compound, space group, system, lab value, functional, calculated smallest direct gap [eV]
magnesium aluminate spinel, -, uniaxial [110] strain of -1%, -, HISS, 8.392
Be2CdZnTe4, P3m1, -, -, DD-r²SCANH+SOC, 2.337
trigonal BrH₂K₃, No. 164, -, -, PBEsol, 3.618
tetragonal ordered Hg₀.₈Zn₀.₂S, No. 119, -, -, PBE0, 1.396
HfPt3S8, P-3m1, "+3% biaxial strain in the (0001) plane, other dimensions held", -, LDA, 0.899
trigonal Hg₂MgS₆Zn₃, No. 156, -, -, DD-RSH-CAM, 2.337
MgBeSi2As4, I-4, -, -, SCAN0, 2.596
indium phosphide, -, uniaxial [110] strain of +0.8%, "unstrained InP (zincblende, F-43m): band gap 1.34 eV (300 K, direct)", PBEsol+D3, 0.443
tetragonal BInN₂, No. 115, "+1.5% equibiaxial strain in (110), other strain components zero", -, r²SCAN+rVV10, 0.919
tetragonal ordered Mg₀.₅Zn₀.₅S, No. 122, at 1 GPa, -, HSE06, 4.006
rhombohedral CdPb₂S₄Sn, No. 166, -, -, B3LYP, 1.287
monoclinic O₈Si₃Ti, No. 12, -, -, PBEsol, 1.706
gamma-InSe, R3m, +3% uniaxial strain along [1-100], "unstrained InSe (rhombohedral, R3m): smallest direct gap 1.35 eV", B3LYP, 1.075
BiAlF6, R-3, at 12 GPa, -, r2SCAN, 5.844
elpasolite-type AlF₆NaRb₂, -, -, -, r2SCAN, 8.198
trigonal LaRbS₂, No. 164, -, -, RS-DDH, 4.352